* HfTiIr4Ga2 [Cmmm]: GGA-PBEsol formation energy per atom -0.78 eV per atom
* Mo3Al8 [C2/m], Zn substituting for Al (site 4 of 4), 1 out of 24: SOGGA11 (remark: doubtful: it includes the strain energy of another functional's geometry) substitution energy E_sub 0.81 eV